Q: What does r2SCAN+rVV10 give for wurtzite-structure AlN with 4.17% of its cation sites occupied by In (zero stress, single Al46In2N48 SQS, homogeneous polarization switching via the nonpolar h-BN-like phase)?
A: The VTS per cation is 19.93 Å3, the c/a at the transition state is 1.293 and the calculated energy gap (at the transition state) is 3.58 eV.

Task: estimate the DFT-r2SCAN result for N trapped at a vacancy of Al in RhAl (space group Pm-3m) (N next to 4 Al and 1 Rh, one Rh atom moved from its own site to a site of Al) (remark: rough, from a coarse k-mesh).
Answer: relaxation volume ΔV_rel 0.8 Å3

Q: What does B2GP-PLYP-D3(BJ)//ωB97X-D3(BJ) give for the gas-phase dissociative ionization e⁻ + GeH2(PH3) → GeH(PH3) + H⁺ + 2 e⁻ (remark: not checked against measurements)?
A: The thermochemical reaction threshold ΔE(0 K) is 16.43 eV.

Task: estimate the transition-state theory on r2SCAN+rVV10 result for the reaction O-H* + HfCp2Cl2 → O-Hf(C5H5)2Cl* + HCl (HfCp2Cl2 = dichlorobis(cyclopentadienyl)hafnium) on β-Si3N4(0001) with surface group densities of 6.0 nm⁻² (OH) and 6.0 nm⁻² (NH) (lateral cell area 1.50 nm², under 10 Pa of gas) (remark: this method missed its lab check on sticking probabilities; the saddle may be that of another motion; the slab has a lower form).
Answer: Arrhenius activation energy of the reaction from the adsorbed state at 250 °C 0.78 eV, log10(ν / s⁻¹) of the reaction out of the adsorbed state at 250 °C 12.9, log k (base 10, k in s⁻¹) for the surface reaction from the adsorbed state at 250 °C 5.4, log10 kr (reverse reaction, kr in s⁻¹) at 250 °C 9.6 and log10 of the reaction probability per impingement at T = 250 °C -5.9